According to r2SCAN+rVV10, a free-standing (010) film of 6 cation layers cut from polar orthorhombic (Pmn21) HfO2 (indexed on a 3.4 × 5.1 × 3.8 Å cell, with 2 H2O taken up on each face per 26 Å² cell) (remark: not checked against measurements) has a mean bond length in cation plane 1 from each surface, averaged over both sides of 2.145 Å, a mean bond length in cation plane 2 from each surface, averaged over both sides of 2.123 Å and a mean bond length in cation plane 3 from each surface, averaged over both sides of 2.127 Å. At the DFT (PBEsol) level, Re diffusion in bulk Mo (remark: the same calculation in r2SCAN missed its lab check) shows an activation energy of diffusion, Ea, with any defect formation energy included of 4.31 eV. At the ωB97X-D3(BJ) level, the gas-phase abstraction Mo((CH3)3CN)2Cl2 + SiCl3 → Mo((CH3)3CN)2Cl + SiCl4 shows an entropy of the doublet transition state relative to the separated reactants at 298 K and 1 bar of -189.8 J/(mol K) and a ZPE correction to the doublet barrier height measured from the isolated reactants of 2.1 kJ/mol. At the HISS level, a C–Al defect pair (C_Si–Al_Si) in α-quartz silicon dioxide (P3_221) (spin-polarized, total moment 2 μB at charge state +1 and 1 μB at charge state 0) (remark: such values missed their lab check) shows a PL FWHM (0 K, electron capture, initial charge +1) of 0.78 eV. At the r2SCAN+rVV10 level, the band of the up-and-down vibration of H bonded to three Ru (one mode per cell) at the reacting site after the step Pt(MeCp)Me3 → C9H15Pt* + H* (Pt(MeCp)Me3 dissociates at a C-H bond of the ring's methyl) on ruthenium(0001) carrying a quarter monolayer of oxygen in hcp hollows, (2×2) (in-plane cell area of 1.0 nm²) (remark: such values missed their lab check in r2SCAN+rVV10; the product may have lower forms) shows a harmonic frequency of 1216 cm^-1 and a vibrational wavenumber in the harmonic approximation with hydrogen exchanged for deuterium of 864 cm^-1. At the DFT (r2SCAN) level, one impact of a neutral 25 eV Ar atom on Si(100)-(2×1) bearing one Cl on each dimer atom, 3.4 per nm² of these then exchanged for F (impinging along the normal, aimed 0.1 Å from the highest Si, with the line 0.58 Å from an F atom 1.5 Å over the top and 0.10 Å from an Si atom in the top level, surface at 0 K, at maximum projectile force) (remark: not checked against measurements; one trajectory, not a mean) shows an E_pot relative to the resting slab plus the isolated projectile of 8.72 eV. At the DFT (r2SCAN) level, an In atom (bonded to 5 O; to 6 O without the defect; 1.93 Å from the defect) at an O vacancy (charge 0; the missing O was bonded to 1 In, 1 Ga and 1 Zn; nearest metals Ga at 1.6 Å, Zn at 1.6 Å, In at 1.9 Å, Ga at 3.5 Å and Ga at 3.6 Å) in amorphous InGaZnO4 (cooled at 3 K/ps) (remark: not checked against measurements; a learned potential made the glass; with the core hole its sign may differ) shows an initial-state indium 1s core-electron binding energy minus its mean value in the film without defects of 0.62 eV and an initial-state chemical shift of the In 1s XPS binding energy from the same atom's defect-free value of 0.50 eV. At the harmonic transition-state theory on rev-vdW-DF2 level, breakdown of CHC(CF3)(O)O already adsorbed on iridium (100) into CF3C(O)O* and CH* (remark: this method missed its lab check on barriers) shows a log10 kf(200 °C) in s⁻¹ of 7.8, a log10 kf(300 °C) in s⁻¹ of 8.9, a log10 kf(400 °C) in s⁻¹ of 9.6 and a log10 of the backward rate constant in site⁻¹ s⁻¹ at 300 °C and unit coverages of -2.9. According to r2SCAN on HSE06 geometries, a N–F defect pair (N_O–F_O) in hexagonal lanthanum(III) oxide (charge -1, spin 1/2, on the O site with 6 La at a mean 2.73 Å and the O site with 4 La at a mean 2.39 Å, about Cs symmetry, nucleus: F with 6 La at 2.73 to 2.87 Å and 5 O at 3.02 to 3.10 Å, part of the defect, 5.04 Å from the atom with the most spin) (remark: this charge is never the stable one; the defect's images may have set the spin's place; in a test radical the isotropic part was over 25% off the all-electron value) has a ¹⁹F isotropic hfc constant of 1.82 MHz and an anisotropic hf coupling A_aniso of ¹⁹F (A∥ = A_iso + 2A_aniso) of 3.36 MHz. According to optB88-vdW//rev-vdW-DF2, the reaction CNH2* → NH2* + C* on Al/Ru-terminated RuAl(110) (remark: not checked against measurements) has a surface reaction energy ΔE, each adsorbate in its own cell of 0.06 eV. According to r2SCAN+rVV10, an As DB (AsGaIn back-bonded) near Al2O3/In0.5Ga0.5As(001) with As termination (1.4 Å into the In0.5Ga0.5As from interface 2, the lower As-terminated (001) face of In0.5Ga0.5As against Al2O3, total charge 0, reaction: As-H + H′2 → As-H′ + HH′) (remark: one path at one site in one model; an end point may not be fully relaxed; more than one step, with one saddle converged; not checked against measurements) has an activation energy of the reverse reaction of 0.76 eV. According to HSE06 on r2SCAN geometries, Ni interstitial in a-Nb2O5 (energetically preferred site of each cell, arithmetic mean over cells) (remark: not checked against measurements; a learned potential made the glass) has an ε(2+/3+) − Ev of 1.28 eV. At the DFT (r2SCAN) level, a Sc–C defect pair (Sc_Al–C_N) in 2H-aluminum nitride (charge state +3, C1 symmetry) shows a length of the defect's C-N bond of 1.381 Å and a total magnetic moment (spin contribution) of 0 Bohr magnetons. According to DFT (r2SCAN), Si dangling bond back-bonded to two Si and one O near the HfO2/Si(001) interface (0.4 Å into the Si from interface 1, the upper (001) face of Si against HfO2, total charge +1, reaction: Si-H → bare Si + H in a nearby bond) (remark: one path at one site in one model; the same calculation in HSE06 missed its lab check) has an energy of the transition state relative to the neutral passivated site alone and a hole at the valence-band edge of Si of 2.63 eV and a final-state energy relative to the neutral passivated site and a hole at the Si valence-band maximum of 1.78 eV. At the HSE06-D3(BJ)//r2SCAN+rVV10 with a CCSD(T) cluster correction level, the etch step (*Si)Si(OH)3 + H2O(g) → *SiH + Si(OH)4(g) (H2O breaking the last Si-Si back bond; once the site has reacted with 2 H2O) on Si0.5Ge0.5(100)-(2×1):H (one H per dimer atom) (Si–O = 1.63/1.64/1.64 Å and Si–Si = 2.35 Å at the reacting Si before scission of its 2.35 Å bond, 1.22 nm² supercell) (remark: r2SCAN+rVV10 missed its lab check on barriers; one random arrangement of the alloy) shows a forward barrier from the adsorbed state of 1.37 eV and an energy of the transition state with respect to the infinitely separated reactants of 0.98 eV. According to DFT (r2SCAN), a Be–As defect pair (Be_Ga–As_Ga) in zinc blende gallium(III) arsenide (charge 0, Cs symmetry, local vibrational mode: the 3rd highest of 3) has a harmonic vibrational frequency of 447 cm^-1 and a harmonic mode frequency ω (64-site supercell, Brillouin zone sampled at one point) of 463 cm^-1. According to transition-state theory on HSE06-D3(BJ)//r2SCAN+rVV10, the reaction AlCl3(g) → AlCl2* + Cl* (dissociative adsorption; AlCl2 goes to the N atom and Cl to the In atom) at two bonded surface atoms (bare In and bare N) on clean InN(10-10) (1.61 nm² cell) (remark: r2SCAN+rVV10 missed its lab check on barriers; the saddle may be that of another motion) has a log10 k (s⁻¹) for barrier crossing from the adsorbed state, 400 °C of 8.2, a log10 k (s⁻¹) for barrier crossing from the adsorbed state, 550 °C of 9.0 and a log10 k (s⁻¹) for barrier crossing from the adsorbed state, 700 °C of 9.6. At the HSE06 ΔSCF on r2SCAN+rVV10 geometries level, a surface Zr atom (bonded to 6 O, and to O of the adsorbate; 1.1 Å below the adsorbate-free surface's top heavy atom) beside reacted acetic acid (split into C2H3O2 (on Zr) and H (on O)) on hydroxylated monoclinic ZrO2(001) surface (7.5 bridging OH/nm²) (θ = 0.93 nm⁻²) (remark: its lab check passed, but had no case like this; other products may be lower; less sure for a transition metal in a compound) shows a Zr 3d5/2 CLS relative to the substrate component of 0.38 eV. At the DFT (r2SCAN) level, a Zn atom (bonded to 4 O; 3.75 Å from the defect) at two interstitial H from a split H2 (charge 0; as one H on metal and a hydroxyl; the metals nearest to either H are Zn at 1.7 Å, In at 2.1 Å, In at 2.6 Å, In at 2.8 Å and In at 2.9 Å) in amorphous oxide of In and Zn in the atomic ratio 2:1 (remark: not checked against measurements; a learned potential made the glass; with the core hole its sign may differ) shows an initial-state zinc 1s core-electron binding energy minus its mean value in the film without defects of 0.23 eV and an initial-state chemical shift of the Zn 1s XPS binding energy from the same atom's defect-free value of -0.05 eV. At the rev-vdW-DF2//r2SCAN+rVV10 level, the reaction OH(surface) + HBr(g) → Br(surface) + H2O(g) on GaN(10-10) with OH singly capping each uppermost Ga and H singly capping each uppermost N, 4.1 OH per nm² of which are substituted by Br (surface area of 0.99 nm² per cell) (remark: not checked against measurements) shows a mean ΔE_rxn from zero up to this coverage of -0.51 eV and a mean energy of reaction for raising the coverage from 2.0 per nm² to this value of -0.41 eV. According to harmonic transition-state theory on r2SCAN+rVV10//rev-vdW-DF2, the reaction CH2C(CH)N* → CHC(CH)N* + H* on Co/Si-terminated CoSi2(110) (remark: the same calculation in rev-vdW-DF2 missed its lab check on barriers) has a log10 kf(200 °C) in s⁻¹ of 7.3, a log10 kf(300 °C) in s⁻¹ of 8.4, a log10 kf(400 °C) in s⁻¹ of 9.1 and a log10 of the backward rate constant in site⁻¹ s⁻¹ at 300 °C and unit coverages of 9.8. According to DFT (r2SCAN), a Mo–C defect pair (Mo_W–C_S) in tungstenite (tungsten disulphide) (P6_3/mmc) (2H polytype, at the measured lattice, charge 0, Cs symmetry, local vibrational mode: the 2nd highest of 5) has a harmonic isotope shift ν(¹³C) − ν(¹²C) for substitution of the defect C atom of -23.6 cm^-1. According to hybrid DFT (HSE06), oxygen vacancy with incorporated nitrogen near the interface between amorphous HfO2 and the amorphous InGa3Zn2O8 beneath it (at a depth of 2.5 Å in amorphous InGa3Zn2O8 from interface 1) (remark: one site in one model; shallow levels aren't counted; includes a wider rearrangement of the stack; a more oxidized form may be more stable; its depth differs with its charge) has a preferred charge state for a Fermi level at the valence band top of amorphous InGa3Zn2O8 of 5 e. At the level of a mean-field microkinetic model on optB88-vdW//rev-vdW-DF2 (worse than guessing on published processes), thermal ALD of ScSi on Sc/Si-terminated ScSi(010) (axes c < a < b) from Sc(Me-amd)3, then SiH3N(CH3)2 (doses: 10 Pa for 2 s then 100 Pa for 10 s, with 5 s purges, Me-amd: N,N'-dimethylacetamidinate) (remark: this model missed its lab check; the model has no silicide that is richer in Si; the model has no sink for the precursor's carbon, so any that stays limits growth; no growth of ScSi, with solid SiC favoured; that may be false, as this functional puts deposition too far uphill) shows a net Sc deposition per ALD cycle at 300 °C of 0.00 atoms/nm² and a net Sc deposition per ALD cycle at 400 °C of 0.011 atoms/nm².